Calculated properties

Zn<sub>3</sub>Mg<sub>5</sub>O<sub>8</sub> (Pm), neutral V<sub>O</sub> (site 5 of 8), calculated in a cell of 32 atoms; HSE; calculated widest gap near the Fermi level 1.674 eV; calculated gap between filled and empty levels 1.558 eV
Sc4BiAs2 (P21/m), neutral Sc vacancy (3-fold site), 28-atom cell, from the pure elements; GGA-PBEsol; defect formation energy 2.49 eV
Mg3ZnO4 (C2/c), In substituting for Mg (site 2 of 2), 1 in 12; DFT-LDA (remark: doubtful: it includes the strain energy of another functional's geometry); substitution energy 4.85 eV
Al<sub>2</sub>InC (P6<sub>3</sub>/mmc); GGA-PBEsol; energy of formation 0.00 eV/atom
Co<sub>5</sub>MoWNb (Amm2), neutral Mo<sub>W</sub>, 32-atom supercell, elemental reference states; GGA-PBEsol; defect formation energy 0.02 eV
WVNbTa(110) (F-43m), d<sub>slab</sub> = 4.5 Å; HSE; calculated band gap 0.00 eV
MgGeAsP (I212121); DFT-LDA; energy of formation -0.27 eV/atom
3R-NbSe2 (R3m), S substituting for Se (site 1 of 2), 1 in 32; r2SCAN+D3(BJ); lattice constant a 3.454 Å; lattice constant c 19.15 Å; mean distance from the doped site to its 3 nearest neighbours 2.457 Å; change in volume per atom -0.200 %
Ga<sub>5</sub>Ag<sub>2</sub>Mg (Pbam), Zn<sub>Ga</sub> (site 2 of 3), substituted fraction x = 1/20; HSE12; density of states within about 0.4 eV of the Fermi level 0.256 states/eV per atom
Au<sub>2</sub>In<sub>3</sub>Sb<sub>5</sub> (C2/m); TM (remark: doubtful: it includes the strain energy of another functional's geometry); energy of formation 0.02 eV/atom
Sn<sub>6</sub>GeSi<sub>9</sub> (Cm), neutral V<sub>Sn</sub> (site 1 of 6), 48-atom supercell, elemental reference states; r²SCAN (remark: doubtful: a label or description may not fit the structure that was computed); defect formation energy 2.53 eV
Hf5TiC3N3 (P3m1), neutral N vacancy (site 3 of 3), 36-atom cell, from the pure elements; mBEEF (remark: doubtful: it includes the strain energy of another functional's geometry); defect formation energy 3.37 eV
Bi<sub>3</sub>PS<sub>3</sub>(010) (P2<sub>1</sub>/m), d<sub>slab</sub> = 4.1 Å; r²SCAN; electron affinity 4.10 eV
BaZnGa (P63/mmc), neutral Zn vacancy, 24-atom cell; r²SCAN; density of states within about 0.4 eV of the Fermi level 0.758 states/eV per atom
Zn<sub>3</sub>Sr<sub>2</sub>O<sub>5</sub>, thin (010)-oriented layer, ~8 Å thick, indexed on the ordered crystal's axes; HSE; calculated smallest direct gap 3.141 eV
Ba<sub>2</sub>HgAsBi (Cmc2<sub>1</sub>); GGA-PBEsol; lowest optical phonon at the zone centre (negative if imaginary) 32.76 cm⁻¹
CoTeO<sub>3</sub>(001) (Pnma), d<sub>slab</sub> = 7.9 Å; HISS (remark: not the ground state); electron affinity 2.67 eV
Ni<sub>2</sub>TaTe<sub>2</sub> (Pnma), nanosheet, 2 ML; rVV10; density of states within about 0.2 eV of the Fermi level 0.543 states/eV per atom
MnTi<sub>4</sub>Te<sub>4</sub> (I4/m); r²SCAN (remark: doubtful: it includes the strain energy of another functional's geometry); energy of formation -0.67 eV/atom
Co3NiPt4 (I4/mmm); GGA-PBEsol; volume 12.9 Å³/atom
SnPd<sub>6</sub>La<sub>2</sub>(10-11) (P-3m1), d<sub>slab</sub> = 11.6 Å; HSE (remark: doubtful: it includes the strain energy of another functional's geometry); surface energy 1.09 J/m2
Th<sub>4</sub>PNAs<sub>2</sub>O<sub>2</sub> (Pm); r2SCANh; calculated band gap 1.34 eV
GaIrGe<sub>2</sub>(110) (Cmcm), d<sub>slab</sub> = 10.7 Å; r²SCAN; surface energy 1.23 J/m2
NiK<sub>3</sub>O<sub>2</sub> (P4<sub>2</sub>/mnm); r²SCAN; lattice constant a 6.048 Å; lattice constant c 6.902 Å
NbOBr<sub>2</sub> (C2), nanosheet, 2 ML; r2SCAN+D3(BJ); electron affinity 4.83 eV
AuMgP (P3m1), neutral Mg<sub>Au</sub> (3-fold site), calculated in a cell of 24 atoms; HSE; density of states within about 0.4 eV of the Fermi level 0.150 states/eV per atom
ScZr2Rh4Zn (R-3m); GGA-PBEsol; lowest optical phonon at the zone centre (negative if imaginary) 87.87 cm⁻¹
ZrTeS<sub>4</sub>, neutral Zr<sub>Te</sub> in a sheet, calculated in a cell of 36 atoms; GGA-PBEsol; ionization energy 6.22 eV
Ga<sub>2</sub>PdBa<sub>2</sub> (C2/m); PET-MAD-S 1.6 (machine-learned potential); lowest optical phonon at the zone centre (negative if imaginary) 48.36 cm⁻¹
Sn<sub>4</sub>Pd<sub>7</sub>NiHf<sub>4</sub> (P-43m); GGA-PBEsol; volume 17.1 Å³/atom
In<sub>3</sub>AuSr<sub>2</sub>(010) (Cm), d<sub>slab</sub> = 4.9 Å; GGA-PBEsol; work function 3.38 eV
Mg<sub>5</sub>Se<sub>4</sub>Te (I-4m2); HSE; calculated band gap 2.78 eV